When electrons in the conduction band of Y4C7 (P21/c) is calculated with HSE06+SOC, the Seebeck coefficient at 900 K (doping 1e+18 per cm³) is -687 μV/K, the Seebeck coefficient at 900 K (doping 1e+19 per cm³) is -517 μV/K, the Seebeck coefficient at 900 K (doping 1e+20 per cm³) is -320 μV/K and the Seebeck coefficient at 900 K (doping 1e+21 per cm³) is -134 μV/K.
We ran r2SCAN on Li3NaGeO4 (I41/a) (at 300 K) and found that its frequency below which heat is carried (50%) is 50 cm-1 and its frequency below which heat is carried (90%) is 127 cm-1.